Simulation summary

Within LDA, Co3In2O8 (No. 12) (remark: doubtful: it includes the strain energy of another functional's geometry) is found to have a formation energy from the elements of -1.61 eV atom⁻¹. BeZn3SeTe3 (No. 8) was studied in PBEsol, where its formation energy from the elements equals -0.43 eV atom⁻¹. A two-dimensional crystal of ordered GaSe0.75S0.25 (No. 12) (1-layer) was studied in r2SCAN+rVV10, where its formation energy from the elements equals -0.66 eV atom⁻¹. Within LDA, ordered Hf0.5Ti1.5Al (No. 164) is found to have a formation energy from the elements of -0.32 eV atom⁻¹. Within LDA, NaTaBr6 (C2/m) (remark: doubtful: it includes the strain energy of another functional's geometry) is found to have a formation energy from the elements of -1.35 eV atom⁻¹. Within HSE06, NaBa3SrTa3O12 (No. 166) is found to have a formation energy from the elements of -2.97 eV atom⁻¹. Within LDA, Bi3AsS3 (No. 11) (remark: doubtful: it includes the strain energy of another functional's geometry) is found to have a formation energy from the elements of -0.26 eV atom⁻¹. Within PBEsol, CoPtCu4Al (No. 6) is found to have a formation energy from the elements of -0.07 eV atom⁻¹. Sn2SiGeS4Se4 (No. 1) was studied in SCAN (remark: doubtful: it includes the strain energy of another functional's geometry), where its formation energy from the elements equals -0.32 eV atom⁻¹. Within r2SCAN+rVV10, Ge2Bi3SbTe8 (No. 6) is found to have a formation energy from the elements of -0.17 eV atom⁻¹. In5As2Sb3 (Cm) was studied in vdW-DF2 (remark: doubtful: it includes the strain energy of another functional's geometry), where its formation energy from the elements equals -0.09 eV atom⁻¹. Ba4Ga6Al8SiGe (No. 121) was studied in r2SCAN+D3(BJ), where its formation energy from the elements equals -0.41 eV atom⁻¹. NbRh (P21/m) was studied in PET-OMAD-S (machine-learned potential), where its formation energy from the elements equals -0.43 eV atom⁻¹. Within r2SCAN+D3(BJ), Sb6S4Se2Te3 (No. 8) is found to have a formation energy from the elements of -0.25 eV atom⁻¹. Within MACE-MPA-0 (machine-learned potential), Ca3Pd2 (No. 127) is found to have a formation energy from the elements of -0.61 eV atom⁻¹. Within rVV10, TaAt4 (No. 12) is found to have a formation energy from the elements of -0.38 eV atom⁻¹. Within PBEsol, GaAl3SbPAs2 (No. 38) is found to have a formation energy from the elements of -0.33 eV atom⁻¹. Pt3Bi4Te2 (No. 157) was studied in PBEsol, where its formation energy from the elements equals -0.29 eV atom⁻¹. ordered TlCl0.6Br0.4 (No. 12) was studied in PBEsol, where its formation energy from the elements equals -0.92 eV atom⁻¹. Ru3PtNi2 (No. 51) was studied in PET-OMat-S (machine-learned potential), where its formation energy from the elements equals 0.16 eV atom⁻¹. Within AM05, YCuAl (No. 189) (remark: doubtful: it includes the strain energy of another functional's geometry) is found to have a formation energy from the elements of -0.44 eV atom⁻¹. Within mBEEF, ScFe2Pt9 (No. 123) (remark: not the ground state) is found to have a formation energy from the elements of -0.61 eV atom⁻¹. Within PBEsol, Mn4Rh8AlSi3 (No. 221) is found to have a formation energy from the elements of -0.62 eV atom⁻¹. MgIrNiGa (No. 216) was studied in r2SCAN, where its formation energy from the elements equals -0.41 eV atom⁻¹. CsRb2Cr3Se6 (No. 8) was studied in PBEsol, where its formation energy from the elements equals -0.75 eV atom⁻¹. Within PBEsol, SnPb3HgSe5 (No. 8) is found to have a formation energy from the elements of -0.42 eV atom⁻¹. Sr3Ir2Ga4 (No. 12) was studied in PET-OMat-S (machine-learned potential), where its formation energy from the elements equals -0.48 eV atom⁻¹. RuRhPt2Al4 (No. 99) was studied in HSE06 (remark: doubtful: it includes the strain energy of another functional's geometry), where its formation energy from the elements equals -1.16 eV atom⁻¹. Within PET-MAD-S 1.6 (machine-learned potential), Ca3Zn2Cd2 (No. 71) is found to have a formation energy from the elements of -0.30 eV atom⁻¹. Within PBEsol, In2SnS (I-42d) is found to have a formation energy from the elements of -0.19 eV atom⁻¹. TiSnS3Se (No. 44) was studied in r2SCAN+SOC (remark: doubtful: it includes the strain energy of another functional's geometry), where its formation energy from the elements equals -0.92 eV atom⁻¹. Within HSE06, Au3Ag7 (C2/m) (remark: doubtful: it includes the strain energy of another functional's geometry) is found to have a formation energy from the elements of -0.05 eV atom⁻¹.